Computed values

Formula	Case	Functional	Remark	Result
wurtzite-structure AlN with 4.17% of its cation sites occupied by Yb	zero stress, single Al46Yb2N48 SQS, homogeneous polarization switching via the nonpolar h-BN-like phase	DFT (PBEsol)	not checked against measurements	ΔEsw (switching barrier) 185.6 meV per formula unit; energy of the switched state referenced to the as-built state, dopants staying on the same sites 0.0 meV per formula unit; Psp (half the switching charge along c) 130.7 μC/cm2
polar orthorhombic (Pca21) HfO2 with V on 12.5% of the cation sites and N on 6.25% of the anion sites	zero stress, single Hf28V4O60N4 SQS, homogeneous polarization switching via the tetragonal phase	DFT (PBEsol)	not checked against measurements; the tetragonal structure is distorted	ΔEsw (switching barrier) 77.0 meV per formula unit; energy of the switched state referenced to the as-built state, dopants staying on the same sites 30.5 meV per formula unit; Psp (half the switching charge along c) 40.0 μC/cm2
Si-alloyed polar Pca2₁ Hf0.5Zr0.5O2 with Si on 6.25% of cation sites	(001)-oriented film at -2% epitaxial strain, biaxial, one Hf15Zr15Si2O64 special quasirandom structure, uniform switching through the Pbcm phase, oxygen ions passing through the cation planes	HSE06 on r2SCAN+rVV10 geometries	not checked against measurements	ΔEsw (switching barrier) 182.1 meV per formula unit
polar o-HfO2 co-doped on the cation sublattice with Y (3.12%) and Nb (3.12%)	zero stress, single Hf30YNbO64 SQS, homogeneous polarization switching via the tetragonal phase	HSE06 on r2SCAN+rVV10 geometries	not checked against measurements	ΔEsw (switching barrier) 68.7 meV per formula unit
Hf0.5Zr0.5O2:Gd (Pca2₁, 6.25% cation-site substitution, 1.56% of O sites vacant for charge balance)	biaxially strained (+1%) (001) film, single Hf15Zr15Gd2O63 SQS, coherent polarization reversal through the tetragonal structure	DFT (PBEsol)	not checked against measurements; the tetragonal structure is no minimum here, so the path may pass by others	ΔEsw (switching barrier) 50.6 meV per formula unit; energy of the switched state referenced to the as-built state, dopants staying on the same sites 18.4 meV per formula unit; Psp (half the switching charge along c) 46.0 μC/cm2
wurtzite-structure AlN with 8.33% of its cation sites occupied by La	biaxially strained (0%) (0001) film, single Al44La4N48 SQS, coherent polarization reversal through the layered hexagonal phase	HSE06 on r2SCAN+rVV10 geometries	not checked against measurements	ΔEsw (switching barrier) 439.7 meV per formula unit
wurtzite-structure AlN with 16.7% of its cation sites occupied by Gd	biaxially strained (-3%) (0001) film, single Al40Gd8N48 SQS, coherent polarization reversal through the layered hexagonal phase	HSE06 on r2SCAN+rVV10 geometries	not checked against measurements	ΔEsw (switching barrier) 566.5 meV per formula unit
wurtzite-structure Al0.75Sc0.25N with 12.5% of its cation sites occupied by Lu	zero external stress, single Al30Sc12Lu6N48 SQS cell, lowest-lying free (unconstrained) switching path found, 48-f.u. cell	HSE06 on r2SCAN+rVV10 geometries	not checked against measurements	ΔEsw (switching barrier) 56.1 meV per formula unit
wurtzite-structure AlN with 8.33% of its cation sites occupied by Cr	zero external stress, single Al44Cr4N48 SQS cell, lowest-lying free (unconstrained) switching path found, 48-f.u. cell	HSE06 on r2SCAN+rVV10 geometries	not checked against measurements	ΔEsw (switching barrier) 87.2 meV per formula unit
polar orthorhombic (Pca21) ZrO2 with Y on 3.12% of the cation sites, Sc on 3.12% of the cation sites and compensating vacancies on 1.56% of the O sites	stress-free, one quasi-random Zr30YScO63 cell, lowest unconstrained path found for polarization reversal in 32 formula units	HSE06 on r2SCAN+rVV10 geometries	not checked against measurements	ΔEsw (switching barrier) 27.9 meV per formula unit
polar Pca2₁ orthorhombic HfO2	(011) film at +1% in-plane biaxial strain, single-domain switching, polar and nonpolar (spacer) layers trading places	DFT (LDA)	not checked against measurements	ΔEsw (switching barrier) 85.9 meV per formula unit; Psp (half the switching charge along c) 54.7 μC/cm2
wurtzite-structure Al0.75Sc0.25N with 16.7% of its cation sites occupied by Y	(0001) film, 0% biaxial strain, one Al28Sc12Y8N48 SQS, lowest-barrier unconstrained switching path found, 48 f.u.	DFT (r2SCAN)	not checked against measurements	ΔEsw (switching barrier) 47.2 meV per formula unit
polar o-ZrO2 co-doped on the cation sublattice with Gd (12.5%) and Ta (12.5%)	zero stress, single Zr24Gd4Ta4O64 SQS, homogeneous polarization switching via Pbcm, O ions crossing the cation planes	HSE06 on r2SCAN+rVV10 geometries	not checked against measurements	ΔEsw (switching barrier) 146.4 meV per formula unit
Hf0.5Zr0.5O2:Ga (Pca2₁, 6.25% cation-site substitution, 1.56% of O sites vacant for charge balance)	(111) film, -1% biaxial strain, Hf15Zr15Ga2O63 SQS cell, homogeneous polarization switching with polar and spacer layers interchanged	HSE06 on r2SCAN+rVV10 geometries	not checked against measurements	ΔEsw (switching barrier) 28.8 meV per formula unit
polar o-ZrO2 co-doped on the cation sublattice with Y (6.25%) and Nb (6.25%)	biaxially strained (0%) (001) film, single Zr28Y2Nb2O64 SQS, coherent polarization reversal through the tetragonal structure	DFT (r2SCAN)	not checked against measurements	ΔEsw (switching barrier) 30.9 meV per formula unit; energy of the switched state referenced to the as-built state, dopants staying on the same sites -3.2 meV per formula unit; Psp (half the switching charge along c) 50.7 μC/cm2
polar orthorhombic (Pca21) Hf0.5Zr0.5O2 with Y on 6.25% of the cation sites and compensating vacancies on 1.56% of the O sites	(111) film at -2% biaxial strain, one quasi-random Hf15Zr15Y2O63 cell, uniform polarization reversal through the tetragonal structure	HSE06 on r2SCAN+rVV10 geometries	not checked against measurements	ΔEsw (switching barrier) 38.7 meV per formula unit
polar Pca2₁ orthorhombic Hf0.5Zr0.5O2	(001) film, -3% biaxial strain, Hf16Zr16O64 SQS cell, homogeneous polarization switching with polar and spacer layers interchanged	r2SCAN+rVV10	not checked against measurements	ΔEsw (switching barrier) 68.5 meV per formula unit; Psp (half the switching charge along c) 63.9 μC/cm2
Ge-alloyed polar Pca2₁ Hf0.5Zr0.5O2 with Ge on 6.25% of cation sites	(001) film, 0% biaxial strain, Hf15Zr15Ge2O64 SQS cell, homogeneous polarization switching with polar and spacer layers interchanged	r2SCAN+rVV10	not checked against measurements	ΔEsw (switching barrier) 31.8 meV per formula unit; energy of the switched state referenced to the as-built state, dopants staying on the same sites 0.0 meV per formula unit; Psp (half the switching charge along c) 44.2 μC/cm2
Hf0.5Zr0.5O2:Y (Pca2₁, 12.5% cation-site substitution, 3.12% of O sites vacant for charge balance)	zero external stress, single Hf14Zr14Y4O62 SQS cell, lowest-lying free (unconstrained) switching path found, 32-f.u. cell	r2SCAN+rVV10	not checked against measurements	ΔEsw (switching barrier) 68.7 meV per formula unit
polar orthorhombic (Pca21) ZrO2 with Gd on 6.25% of the cation sites and compensating vacancies on 1.56% of the O sites	(111) film at -2% biaxial strain, one quasi-random Zr30Gd2O63 cell, uniform polarization reversal with oxygen crossing the cation planes, through Pbcm	HSE06 on r2SCAN+rVV10 geometries	not checked against measurements; the polar phase is strongly distorted	ΔEsw (switching barrier) 176.3 meV per formula unit
Y-doped ferroelectric orthorhombic ZrO2 (Pca2_1, 12.5% of cation sites) with charge-compensating vacancies on 3.12% of the O sites and the dopants successively filling adjacent cation planes perpendicular to the a axis	homogeneous switching via polar/spacer layer exchange, stress-free Zr28Y4O62 cell	DFT (LDA)	not checked against measurements; the polar phase is strongly distorted	ΔEsw (switching barrier) 39.0 meV per formula unit; energy of the switched state referenced to the as-built state, dopants staying on the same sites 36.0 meV per formula unit; Psp (half the switching charge along c) 38.9 μC/cm2
AlN (wurtzite), Zn content 4.17% and Ta content 2.08% of cation sites	zero external stress, single Al45Zn2TaN48 SQS cell, lowest-lying free (unconstrained) switching path found, 48-f.u. cell	DFT (r2SCAN)	not checked against measurements	ΔEsw (switching barrier) 87.1 meV per formula unit
polar orthorhombic (Pca21) HfO2 with Al on 6.25% of the cation sites and compensating vacancies on 1.56% of the O sites	(111) film at +1% biaxial strain, one quasi-random Hf30Al2O63 cell, lowest unconstrained path found for polarization reversal in 32 formula units	HSE06 on r2SCAN+rVV10 geometries	not checked against measurements	ΔEsw (switching barrier) 42.5 meV per formula unit
Hf0.5Zr0.5O2:Mg (Pca2₁, 3.12% cation-site substitution, 1.56% of O sites vacant for charge balance)	(111) film, +1% biaxial strain, Zr16Hf15MgO63 SQS cell, homogeneous polarization switching with polar and spacer layers interchanged	r2SCAN+rVV10	not checked against measurements; the band's highest image may be no saddle; another path to the same state is lower	ΔEsw (switching barrier) 79.3 meV per formula unit
wurtzite-structure GaN with 8.33% of its cation sites occupied by Dy	zero stress, single Ga44Dy4N48 SQS, homogeneous polarization switching via the nonpolar h-BN-like phase	r2SCAN+rVV10	not checked against measurements	ΔEsw (switching barrier) 419.6 meV per formula unit; energy of the switched state referenced to the as-built state, dopants staying on the same sites 0.4 meV per formula unit; Psp (half the switching charge along c) 127.5 μC/cm2
Hf0.5Zr0.5O2:Ca (Pca2₁, 3.12% cation-site substitution, 1.56% of O sites vacant for charge balance)	(001)-oriented film at -2% epitaxial strain, biaxial, one Zr16Hf15CaO63 special quasirandom structure, uniform switching through the Pbcm phase, oxygen ions passing through the cation planes	DFT (r2SCAN)	not checked against measurements	ΔEsw (switching barrier) 142.9 meV per formula unit; energy of the switched state referenced to the as-built state, dopants staying on the same sites 0.9 meV per formula unit; Psp (half the switching charge along c) 65.6 μC/cm2
polar orthorhombic (Pca21) ZrO2 with Si on 6.25% of the cation sites	(001) film at -2% biaxial strain, one quasi-random Zr30Si2O64 cell, uniform polarization reversal through the tetragonal structure	DFT (PBEsol)	not checked against measurements	ΔEsw (switching barrier) 31.2 meV per formula unit; energy of the switched state referenced to the as-built state, dopants staying on the same sites 12.8 meV per formula unit; Psp (half the switching charge along c) 50.8 μC/cm2
HfO2:Fe (Pca2₁, 12.5% cation-site substitution, 3.12% of O sites vacant for charge balance)	no applied stress, Hf28Fe4O62 quasirandom supercell (one configuration), homogeneous reversal via polar-spacer layer interchange	HSE06 on r2SCAN+rVV10 geometries	not checked against measurements; the band's highest image may be no saddle; may be too low, as this method's own top may lie elsewhere; an electronic state is unsure; another path to the same state is lower	ΔEsw (switching barrier) 74.7 meV per formula unit
HfO2:Ca (Pca2₁, 3.12% cation-site substitution, 1.56% of O sites vacant for charge balance)	(111)-oriented film at +1% epitaxial strain, biaxial, one Hf31CaO63 special quasirandom structure, uniform switching through the Pbcm phase, oxygen ions passing through the cation planes	r2SCAN+rVV10	not checked against measurements	ΔEsw (switching barrier) 168.7 meV per formula unit; energy of the switched state referenced to the as-built state, dopants staying on the same sites -0.5 meV per formula unit; Psp (half the switching charge along c) 67.9 μC/cm2; out-of-plane Ps 39.1 μC/cm2
HfO2:Mg (Pca2₁, 3.12% cation-site substitution, 1.56% of O sites vacant for charge balance)	(001) film, 0% biaxial strain, Hf31MgO63 SQS cell, homogeneous polarization switching with polar and spacer layers interchanged	DFT (r2SCAN)	not checked against measurements	ΔEsw (switching barrier) 48.1 meV per formula unit; energy of the switched state referenced to the as-built state, dopants staying on the same sites 17.2 meV per formula unit; Psp (half the switching charge along c) 49.2 μC/cm2
wurtzite AlN with Ca on 25% of the cation sites and Ta on 12.5% of the cation sites	stress-free, one quasi-random Al30Ca12Ta6N48 cell, uniform polarization reversal through the layered hexagonal structure	DFT (PBEsol)	not checked against measurements	ΔEsw (switching barrier) 121.9 meV per formula unit; energy of the switched state referenced to the as-built state, dopants staying on the same sites 19.2 meV per formula unit; Psp (half the switching charge along c) 113.6 μC/cm2
wurtzite ZnO with Ca on 8.33% of the cation sites	stress-free, one quasi-random Zn44Ca4O48 cell, lowest unconstrained path found for polarization reversal in 48 formula units	DFT (LDA)	not checked against measurements	ΔEsw (switching barrier) 57.7 meV per formula unit